Simulation summary

Compound, Space group, Case, Theory, Remark, ω_max(Γ) [1/cm]
trigonal MgGeN2, P3m1, (0001)-plane biaxial strain: +0.5%, PET-MAD-S 1.6 (machine-learned potential), without LO-TO splitting, 845